Calculated properties

- RbGdTe4 in P4/nbm: r2SCAN+rVV10 rms displacement at 298 K (Rb, c) 0.147 Å, rms displacement at 298 K (Rb, perpendicular to c) 0.164 Å, rms displacement at 298 K (Gd, c) 0.142 Å, rms displacement at 298 K (Gd, perpendicular to c) 0.099 Å, rms displacement at 298 K (Te, c) 0.147 Å, rms displacement at 298 K (Te, perpendicular to c) 0.111 Å
- SrRhGe3 in I4mm: r2SCAN meta-GGA rms displacement at 298 K (Sr, c) 0.090 Å, rms displacement at 298 K (Sr, perpendicular to c) 0.093 Å, rms displacement at 298 K (Rh, c) 0.074 Å, rms displacement at 298 K (Rh, perpendicular to c) 0.077 Å, rms displacement at 298 K (Ge, c) 0.086 Å, rms displacement at 298 K (Ge, perpendicular to c) 0.096 Å
- Y4GeO8 in Pnma: r2SCAN meta-GGA rms displacement at 298 K (Y, a) 0.075 Å, rms displacement at 298 K (Y, b) 0.064 Å, rms displacement at 298 K (Y, c) 0.065 Å, rms displacement at 298 K (Ge, a) 0.071 Å, rms displacement at 298 K (Ge, b) 0.064 Å, rms displacement at 298 K (Ge, c) 0.060 Å
- Mg3PdO2(BO3)2 in C2/m: r2SCAN meta-GGA rms displacement at 298 K (Mg, a) 0.073 Å, rms displacement at 298 K (Mg, b) 0.072 Å, rms displacement at 298 K (Mg, c) 0.069 Å, rms displacement at 298 K (Pd, a) 0.051 Å, rms displacement at 298 K (Pd, b) 0.051 Å, rms displacement at 298 K (Pd, c) 0.050 Å
- Ca2Pd2In in C2/c: r2SCAN meta-GGA rms displacement at 298 K (Ca, a) 0.108 Å, rms displacement at 298 K (Ca, b) 0.104 Å, rms displacement at 298 K (Ca, c) 0.114 Å, rms displacement at 298 K (Pd, a) 0.102 Å, rms displacement at 298 K (Pd, b) 0.108 Å, rms displacement at 298 K (Pd, c) 0.099 Å
- SrLaNiRuO6 in Pc: r2SCAN+U rms displacement at 298 K (Ni, a) 0.065 Å, rms displacement at 298 K (Ni, b) 0.065 Å, rms displacement at 298 K (Ni, c) 0.063 Å, rms displacement at 298 K (Ru, a) 0.055 Å, rms displacement at 298 K (Ru, b) 0.056 Å, rms displacement at 298 K (Ru, c) 0.055 Å
- cesium sodium hexacyanocobaltate(III) in P2_1/c: r2SCAN meta-GGA rms displacement at 298 K (Cs, a) 0.202 Å, rms displacement at 298 K (Cs, b) 0.198 Å, rms displacement at 298 K (Cs, c) 0.194 Å, rms displacement at 298 K (Na, a) 0.146 Å, rms displacement at 298 K (Na, b) 0.143 Å, rms displacement at 298 K (Na, c) 0.138 Å
- YMn8Fe4 in Cm: r2SCAN meta-GGA rms displacement at 298 K (Y, a) 0.080 Å, rms displacement at 298 K (Y, b) 0.073 Å, rms displacement at 298 K (Y, c) 0.079 Å, rms displacement at 298 K (Mn, a) 0.077 Å, rms displacement at 298 K (Mn, b) 0.079 Å, rms displacement at 298 K (Mn, c) 0.077 Å
- AgAlO2 in Pna21: r2SCAN meta-GGA rms displacement at 298 K (O, a) 0.103 Å, rms displacement at 298 K (O, b) 0.093 Å, rms displacement at 298 K (O, c) 0.099 Å
- ordered ZrSe0.5S1.5 in C2/m: r2SCAN+rVV10 rms displacement at 298 K (S, a) 0.102 Å, rms displacement at 298 K (S, b) 0.087 Å, rms displacement at 298 K (S, c) 0.097 Å
- Zn4B2S6O25 in P-3: r2SCAN meta-GGA rms displacement at 298 K (O, c) 0.115 Å, rms displacement at 298 K (O, perpendicular to c) 0.104 Å
- dibismuth trimolybdenum dodecaoxide in P2_1/c: r2SCAN meta-GGA rms displacement at 298 K (O, a) 0.114 Å, rms displacement at 298 K (O, b) 0.105 Å, rms displacement at 298 K (O, c) 0.122 Å